First-principles data

MoScO2 (#166), (11-20) surface, 9.1 Å film; DFT-HSE06 (remark: doubtful: it includes the strain energy of another functional's geometry); γ_surf: 0.20 J m-2
Ga3Ag3Mg (#148), neutral missing Mg atom (VMg), 28-atom cell, from the pure elements; DFT-r2SCAN; ΔEf: 0.79 eV
PdK5O2Br (#123), Cs at the K position (CsK) (10-fold site), 1 in 20; AM05 (remark: doubtful: it includes the strain energy of another functional's geometry); energy of substitution: 0.13 eV
Al4PtFe3 (#123); MACE-MPA-0 (machine-learned potential); volume: 12.4 A^3/atom
Ga6AlAsSb6 (Imm2), neutral Al interstitial, 28-atom cell; rev-vdW-DF2; calculated energy gap between occupied and unoccupied states: 0.000 eV
calcium silicon nitride (CaSiN2) (#122), (110) surface, 9.2 Å film; PET-OMat-S (machine-learned potential); γ_surf: 1.40 J m-2
molybdenum disilicide (MoSi2) (#62); TASK; density of states within about 0.4 eV of the Fermi energy: 0.088 states/eV per atom
Sr2CaAg3 (P-3m1); DFT-PBEsol; volume: 27.0 A^3/atom
TaTi2Si6 (#21), (001) surface, 6.5 Å film; DFT-HSE06; work function φ: 3.95 eV
BaCaSn (Pnma), (001) surface, 19.1 Å film; PBEsol+D3(BJ); E_vac − E_CBM: 1.03 eV
Pd4LaCa3 (#123), Mg at the Ca position (MgCa) (next to 6 Ca and 8 Pd), 1 in 12; r²SCAN+SOC (remark: doubtful); density of states within about 0.4 eV of the Fermi energy: 0.370 states/eV per atom
α-dicobalt silicide; DFT (LDA); density of states within about 0.4 eV of the Fermi energy: 1.060 states/eV per atom; degree of spin polarisation around EF: -5.10 %; maximum local spin moment: 0.237 μ_B